DFT results

gas-phase electron-impact dissociative ionization e + CF2ClI → CF2Cl⁺ + I + 2e
functional: CCSD(T)//ωB97X-D3(BJ)
reaction threshold energy from thermochemistry at 0 K: 10.56 eV

adsorbate-free rutile-type TiO2(110), etch step PF3(g) → F (on 1 Ti) + PF2 (on 1 O and 1 Ti) (PF3 breaking its P-F bond), 1.15 nm² surface cell
functional: r2SCAN+rVV10
remark: not checked against measurements; sensitive to the slab's thickness
reaction barrier with respect to the adsorbed reactant: 0.92 eV
E_TS − E_separated reactants: 0.26 eV
reverse activation energy: 1.98 eV
effective barrier, defined as the largest rise from any state to a later state: 0.92 eV

low-density amorphous structure of InGaZnO4 at 5.53 grams per cubic centimetre, O atom (bonded to 2 Ga and 1 Zn; 2.49 Å from the defect) at interstitial H (charge -1; as H on metal; nearest metals Ga at 1.5 Å, Ga at 2.5 Å, Zn at 2.8 Å, Ga at 3.3 Å and Ga at 3.4 Å)
functional: HSE06 on r2SCAN geometries
remark: such values missed their lab check; a learned potential made the glass; usually not the lowest form at this charge; includes a lasting rearrangement of the glass
oxygen-17 quadrupolar coupling C_Q: 5.16 MHz

hydrogenated amorphous silicon carbide (SiC:H) with 42% H (modelled as Si40C44H60), reaction Si-H + H2 → Si-H + H2 of one molecule with one Si-H bond, at one 1.49 Å bond picked for a low transition state, with the attacked Si bonded to 1 H and 3 C, and the leaving H to 1 Si
functional: r2SCAN on r2SCAN+rVV10 geometries
remark: barely checked against measurements; the glass is a bond-switching model; other bonds change too; probably about 0.2 eV too low, to judge by coupled cluster on molecules
E(TS) − E(free molecule) − E(empty glass): 2.37 eV
activation energy relative to the molecule's lowest-energy state next to the bond: 2.30 eV

single Rh adatom on bare CoSi2(111), ending in a Si-Co-Si trilayer
functional: transition-state theory on RPBE with r2SCAN+rVV10's prefactor
remark: the same calculation in r2SCAN+rVV10 missed its lab check on barriers
adatom hop rate per path along the easy diffusion direction at 25 °C: 1.2e-15 s⁻¹
adatom hop rate per path along the easy diffusion direction at 100 °C: 4.6e-10 s⁻¹
adatom hop rate per path along the easy diffusion direction at 250 °C: 0.0010 s⁻¹
adatom hop rate per path along the easy diffusion direction at 400 °C: 3.5 s⁻¹

polar o-phase of HfO2 (Pca2₁), (101) film, biaxial in-plane strain of +1%
functional: DFT-r2SCAN
remark: not checked against measurements
unit-cell dimension a: 5.251 Å
cell length b: 5.080 Å
unit-cell parameter c: 5.063 Å

wz-AlN:B (25 at.% of cations) with B in unbroken [0001] columns, fully relaxed Al36B12N48 supercell
functional: DFT-HSE06
remark: the same calculation in r2SCAN+rVV10 missed its lab check
ion-clamped dielectric constant perpendicular to c: 4.31
ε_∞,∥: 4.47

low-quartz SiO2 (0001) surface covered with geminal silanols at 9.7 OH groups per nm², etch step (*O)2Si(OH)2 + HCOOH(g) → (*O)Si(OCHO)(OH)2 + *OH (HCOOH breaking the Si-O back bond), 1.44 nm² surface cell
functional: RPBE//r2SCAN+rVV10
remark: not checked against measurements
E_ads of the reactant (negative if bound): -0.27 eV
energy of reaction (infinitely separated reactants to product): 1.92 eV
reaction energy from separated reactants to product at the most favorable site found: 0.80 eV

reaction SiN(C(CH3)(NCH(CH3)2))(CH(CH3)2)* → iPr-amd* + Si* on Ni-terminated δ-Ni2Si(100) (axes b < a < c), iPr-amd: N,N'-diisopropylacetamidinate
functional: harmonic transition-state theory on r2SCAN+rVV10//rev-vdW-DF2
remark: the same calculation in rev-vdW-DF2 missed its lab check on barriers; the surface itself rearranges
log10 of the forward rate constant in s⁻¹ at 200 °C: 2.3
log10 of the forward rate constant in s⁻¹ at 300 °C: 4.1
log10 of the forward rate constant in s⁻¹ at 400 °C: 5.3
log10(k_rev/s⁻¹) at 300 °C, per site at unit coverages: 6.3

4H-silicon carbide, point defect Tc_Si, at a hexagonal (h) Si lattice site, total spin moment 1 μB in the 0 charge state and 0 μB in the -1 charge state
functional: HISS + one-dimensional multiphonon theory with HSE06 coupling
remark: other routes probably dominate; such values missed their lab check badly, and real capture can be far faster
direct non-radiative multiphonon capture cross-section for electrons at 300 K, defect initially in charge state 0: 5.1e-19 cm²

an antiparallel bilayer of CdI2-type PbCl2 on InSe sliding from AbbA BaC to AbbA CbA stacking, sites lettered from the bottom, anions in capitals, strained to a common lattice
functional: DFT (LDA)
remark: not checked against measurements
peak interlayer shear stress (out of AbbA BaC stacking): 291 MPa

bare Ru(0001), Br atom (bonded to 3 Ru of the surface; one of 3 alike) of reacted SiBr4 (split into BrSi (on Ru) and 3 × Br (on Ru)), coverage 0.99 per nm²
functional: PBEsol ΔSCF on r2SCAN+rVV10 geometries
remark: not checked against measurements; other products may be lower
ΔE_B(Br 3d5/2) relative to Si-bonded Br in SiBr4 gas with the surface's pre-adsorption work function added: -1.98 eV

formation of the loosely bound complex ClCO⁻ and a free Cl atom by DEA to COCl2 in the gas phase
functional: B2GP-PLYP-D3(BJ)//ωB97X-D3(BJ)
remark: not checked against measurements
reaction threshold energy from thermochemistry at 0 K: -0.17 eV

O vacancy with added F near the amorphous HfO2/amorphous InGa3Zn2O8 interface, 1.4 Å from interface 1 on the amorphous InGa3Zn2O8 side
functional: DFT-HSE06
remark: one site in one model
net spin moment, q = +1: 0.00 μ_B
nearest-neighbour distance of the F atom (F–Hf), q = +1: 1.987 Å
IAO partial charge on F (charge state +1): -0.50 e

dissociation of adsorbed Al(CH3)ClI into Al(CH3)Cl* and I* on Al-terminated Al3Ta(110)
functional: r2SCAN+rVV10//rev-vdW-DF2
remark: the same calculation in rev-vdW-DF2 missed its lab check
transition-state energy relative to the adsorbed reactant: 0.40 eV
E_TS relative to the gas-phase reactant: -1.83 eV

perovskite CaTiO3 with 3 Ti replaced by Zr in a supercell of 8 formula units, one SQS realization, zero-stress geometry, s.g. P1
functional: DD-PBE0 on r2SCAN+rVV10 geometries
remark: not checked against measurements
calculated band gap: 4.3 eV

CsCl-type RuGa, single-crystalline, (110) top surface, in-plane current with I ⟂ [001], specularity parameter p = 0 at all surfaces
functional: r2SCAN + a Boltzmann size-effect model
remark: not checked against measurements; its bulk resistivity comes from a calculation that missed its lab check
film resistivity ρ at t = 5 nm, T = 295 K: 17.3 μΩ·cm
film resistivity ρ at t = 10 nm, T = 295 K: 13.7 μΩ·cm
film resistivity ρ at t = 20 nm, T = 295 K: 11.9 μΩ·cm

elementary step *Al(CH3CH(CH2)CH3)(CH3) → *Al(CH3CH(CH2)CH3) + *CH3 on Al3Ti(110) (Al termination)
functional: harmonic transition-state theory on optB88-vdW//rev-vdW-DF2
remark: the same calculation in rev-vdW-DF2 missed its lab check on barriers; no saddle, as the path falls straight to the products
log10 of the forward rate constant in s⁻¹ at 200 °C: 11.3
log10 of the forward rate constant in s⁻¹ at 300 °C: 11.4
log10 of the forward rate constant in s⁻¹ at 400 °C: 11.5
log10(k_rev/s⁻¹) at 300 °C, per site at unit coverages: 11.1

β-Ga2O3(010) slab with a fluorinated surface holding 11.6 F per nm², reaction Ga* + 3 F* + CH3SH(g) → Ga vacancy + GaF2(SCH3)(g) + HF(g) at a top Ga atom (originally bonded to 3 F and 2 O), 1.37 nm² surface cell
functional: HSE06-D3(BJ)//r2SCAN+rVV10
remark: r2SCAN+rVV10 missed its lab check on which materials etch; the surface is metastable, as it has a lower form
overall ΔE per removed atom: 4.00 eV

magnesium aluminate spinel (space group Fd-3m), point defect C_O
functional: DFT-HSE06
remark: the host's gap may be too narrow
charge-state transition level (4+/3+) referenced to the VBM: 2.13 eV
charge-state transition level (4+/3+) under the CBM: 5.05 eV
charge-state transition level (+/0) referenced to the VBM: 2.95 eV
charge-state transition level (+/0) under the CBM: 4.23 eV
charge-state transition level (0/-) referenced to the VBM: 4.08 eV
charge-state transition level (0/-) under the CBM: 3.10 eV

gaseous IrO2H⁺, doublet, cation of: hydridodioxoiridium
functional: ωB97X-D3(BJ)
harmonic normal-mode frequency no. 1 of 6 counted from the lowest: 256 cm^-1
harmonic normal-mode frequency no. 2 of 6 counted from the lowest: 377 cm^-1
harmonic normal-mode frequency no. 3 of 6 counted from the lowest: 756 cm^-1
harmonic normal-mode frequency no. 4 of 6 counted from the lowest: 1052 cm^-1
harmonic normal-mode frequency no. 5 of 6 counted from the lowest: 1112 cm^-1
harmonic normal-mode frequency no. 6 of 6 counted from the lowest: 2323 cm^-1

gaseous SiMe3(NEt2), name: (diethylamino)trimethylsilane
functional: ωB97M-V//ωB97X-D3(BJ)
N 2p weight in the hole orbital created by vertical ionization: 69 %
C 2p weight in the hole orbital created by vertical ionization: 18 %
H 1s weight in the hole orbital created by vertical ionization: 8 %
r_rms of the orbital vacated on vertical ionisation: 1.7 Å

metal-to-metal interface of fcc Rh(111) with an interfacial S dose of 7.1 × 10¹⁴ at/cm², bottom layer first, close-packed rows kept parallel, leads in twinned orientation
functional: r2SCAN + Landauer transport
remark: this method missed its lab check on sharp joins of pure metals; an idealized interface; it has moments that may be an artifact
specific resistance: 0.653 fΩ m²
mean electron reflection probability: 58.6 %
Landauer conductance per unit cross-sectional area: 0.8985 ×10¹⁵ S/m²

aqueous hydrolysis of the silicon model compound SiH(SiH3)(OH)-SiH3 at the Si-Si bond, pure water, 3 explicit water molecules added, via the associative pathway
functional: r2SCAN-D4/SMD//B3LYP-D4
remark: this method missed its lab check; in ωB97M-V/SMD it lies below a neighboring minimum, so is no barrier from that side
free energy of activation from the separated reactants to the first transition state at 25 °C (Si–O bond formation with 2 hydrogen transfers): 73.1 kJ/mol

clean (0001) surface of ruthenium versus AlN(0001) with 3/4 ML of NH2 and 1/4 ML of NH3 bound atop the surface Al atoms, initial uptake of bis(ethylcyclopentadienyl)ruthenium after the inhibitor aniline (100 Pa; a full layer wherever it stays), precursor pressure of 10 Pa
functional: transition-state theory on r2SCAN+rVV10 (no better than guessing on published processes)
remark: this method missed its lab check on sticking probabilities; first steps on ideal surfaces, not a film's selectivity; this approach missed its lab check on selectivity; uptake on AlN may be too low; uptake on Ru(0001) may be too high
lg of the substrate-to-substrate uptake rate ratio, Ru(0001) divided by AlN, T = 150 °C: 36.6
lg of the substrate-to-substrate uptake rate ratio, Ru(0001) divided by AlN, T = 250 °C: 30.5
lg of the substrate-to-substrate uptake rate ratio, Ru(0001) divided by AlN, T = 350 °C: 26.3

a-Si3N4 surface at coverages of 4.3 nm⁻² for NH2 and 4.3 nm⁻² for NH, C atom (bonded to 3 H and N; one of 6 alike) of intact adsorbed ZrCp(NMe2)3, θ = 0.86 nm⁻²
functional: HSE06 ΔSCF on r2SCAN+rVV10 geometries
remark: not checked against measurements; one small patch, and a learned potential made the glass; the surface is metastable, as it has a lower form; partly dissociated, with a bond stretched by over 18%; a bond of the surface opens
C 1s core-level shift relative to C bonded to 3 H and N in gas-phase ZrCp(NMe2)3: -0.72 eV

gas-phase dissociation SnCl3(NEtMe) → SnCl2(NEtMe) + Cl
functional: PBE0-D3(BJ)//ωB97X-D3(BJ)
remark: not checked against measurements
BDE(0 K): 3.20 eV

hydroxylated α-Al2O3 (0001) facet with bridge-bonded OH at a surface concentration of 15.3/nm², C atom (bonded to 3 H and C; one of 8 alike) of intact adsorbed Ti(OiPr)4, θ = 0.73 nm⁻²
functional: HSE06 ΔSCF on r2SCAN+rVV10 geometries
remark: its lab check passed, but had no case like this
C 1s core-electron binding energy (CEBE) from the adsorbate-free substrate's vacuum level on a scale anchored to one measured line: 289.43 eV

hexagonal tantalum disilicide (TaSi2) (space group P6222), single Si self-diffusion hop by the vacancy mechanism, d = 2.55 Å, Δ(x, y, z) = (0.32, 0.16, 0.33) in fractional coordinates
functional: r2SCAN + a wind-force scattering model
remark: this method missed its lab check; its sign is often wrong in transition metals
electromigration wind-force coefficient K, Z*_wind × ρ, with j parallel to the jump vector (negative = force in the direction of electron flow): -84 μΩ·cm
wind-force parameter K = Z*_w ρ for c-axis current (negative when the electron wind pushes the atom along the electron flow): -52 μΩ·cm
K (Z_wind × ρ, electron wind), j ⊥ c, negative in the direction of electron flow: -170 μΩ·cm

Ge(100)-p(2×2) + 4.7 Br/nm², adsorbed on the bare buckled-dimer surface, reaction Br(g) → Br(surface), 1.28 nm² surface cell
functional: rev-vdW-DF2//r2SCAN+rVV10
remark: r2SCAN+rVV10 missed its lab check on metals
average ΔE of reaction over the coverage range from zero to the present coverage: -2.95 eV

the gas-phase reaction MoI4 → MoI3 + I
functional: a collision-limit estimate on ωB97M-V//PBE0-D3(BJ)
remark: not checked against measurements; unsure, as CCSD(T) disagrees
log10 of an upper bound on the high-pressure rate constant in s⁻¹ at 200 °C: -3.7
log10 of an upper bound on the high-pressure rate constant in s⁻¹ at 300 °C: 0.0
log10 of an upper bound on the high-pressure rate constant in s⁻¹ at 400 °C: 2.6

Ca and Zr co-doped wurtzite AlN (16.7% and 16.7% of cation sites, respectively), (0001) film, ε_xx = ε_yy = +1%, single SQS cell (Al32Ca8Zr8N48)
functional: DFT-PBEsol
remark: not checked against measurements
unit-cell dimension a: 3.343 Å
unit-cell parameter c: 5.077 Å